Calculated properties

W in place of Sc at the Σ11 (113)[1-10] symmetric tilt boundary of an L1_2 Al3Sc bicrystal (substituting on the most compressed Sc site, one solute atom per 1.11 nm²) was studied in r²SCAN (remark: not checked against measurements), where its segregation energy from a substitutional site in bulk Al3Sc (negative if bound) equals -0.26 eV. Within transition-state theory on r2SCAN+rVV10, the etch step (*O)2SiF2 + Cl(g) → (*O)SiClF2 + *O• (Cl• breaking the Si-O back bond, from the Si side) on α-quartz SiO2 (0001), 9.7 F/nm² (1.44 nm² cell) (remark: this method missed its lab check on barriers; semilocal DFT tends to lower or remove radicals' barriers) is found to have a log10 of the rate constant of crossing the barrier in s⁻¹ (from the adsorbed state, 25 °C) of -10.8 and a log10 of the rate constant of crossing the barrier in s⁻¹ (from the adsorbed state, 250 °C) of -0.8.